Simulation summary

HSEsol run on t-Te, (0001)-oriented surface, 11.9 Å slab finished: theoretical VBM–CBM gap = 0.44 eV; vs lab value: bulk Te (P3121): band gap 0.33 eV (298 K)
OFR2 run on Hg2U in P6/mmm finished: theoretical VBM–CBM gap = 0.00 eV